First-principles data

Within PBEsol, In2AlSb3 in I-4m2 is found to have a lowest optical phonon frequency at Γ (imaginary shown as negative) of 35.93 cm-1, an average lattice thermal conductivity at room temperature of 9.732 W/mK, a κ_ph(300 K) perpendicular to the c axis of 11.25 W/mK and a lattice thermal conductivity (κ_xx + κ_yy + κ_zz)/3 at room temperature with one isotope per element of 9.787 W/mK.